Al₇GeV₇BO₂₈ (P1) by hybrid DFT (HSE06) → formation enthalpy -2.7 eV per atom
V₃CaSb₄ (Fmmm) by DFT (PBEsol) → formation enthalpy -0.4 eV per atom